Simulation summary

r²SCAN on r²SCAN+rVV10 geometries run on clean monoclinic HfO2(-111) surface, N atom (in C6H4N3; bonded to C and N, and to Hf of the surface) of reacted benzotriazole (split into C6H4N3 (on Hf) and H (on O)), surface coverage 0.76 nm⁻² (remark: other products may be lower) finished: Bader charge of N (ground state) = -0.89 e, Bader charge of N (with the core hole, counting its charge) = -0.88 e, adsorbate's gain of Bader electrons with the core hole (which overstates the charge transfer) = 0.20
r²SCAN on rescaled RPBE geometries run on Ni [Fm-3m], S trapped at a vacancy, ferromagnetic, S next to 12 Ni, including the vacancy's formation, S taken from H2S with release of H2 (remark: not checked against measurements; this functional tends to overestimate metals' moments) finished: solution energy (without zero-point energy) = 0.82 eV, solution energy (with zero-point energy from RPBE) = 0.70 eV